Simulation summary

According to DFT-r2SCAN, mode I cleavage on (110) in BTO [P4mm, #99] (tetragonal perovskite structure, cleavage splitting one atomic plane between the two surfaces, O outermost on each) (remark: in r2SCAN the structure is unstable, or nearly so, even before it's strained; this cut was chosen for its relaxed work, and a flat one may break fewer bonds; on a k-mesh that may miss the band edges) has a calculated E$_g$ in the large-separation limit of rigid cleavage of 1.26 eV.
At the DFT-r2SCAN level, indium(III) arsenide [F-43m, #216] (under (111)[1-10] shear, all other stress components relaxed) (remark: on a k-mesh that may miss the band edges) shows a calculated band-gap energy under 38.5% shear deformation of 0.00 eV.